With LDA, we obtain for the (010) surface plane of HfTiSiGe (No. 6) (slab thickness = 16.5 Å) (remark: doubtful: it includes the strain energy of another functional's geometry) a surface energy of 2.04 J/m².
Calculations on the (100) surface of HfO2 (P42/nmc) (7.1 Å film) with PBE (remark: doubtful: it includes the strain energy of another functional's geometry) yield a surface energy of 0.97 J/m².
With PBEsol, we obtain for the (11-20) surface plane of CdSnPAs (No. 160) (slab thickness = 4.2 Å) a surface energy of 0.38 J/m².
Calculations on the (110) surface of PtHgSn (F-43m) (6.8 Å film) with PBEsol yield a surface energy of 0.85 J/m².